Simulation summary

formula, space group, system, functional, result
Sn2S3Te, -, "neutral Te vacancy defect (Vac_Te) in a sheet, 36-atom cell", hybrid DFT (HSE06), computed max. energy gap near EF 1.098 eV; computed highest occupied to lowest unoccupied eigenvalue gap 0.000 eV
K2W2O7, P21/c, "(010) surface, 20.6 Å film", DFT-PBEsol, computed bandgap energy 2.18 eV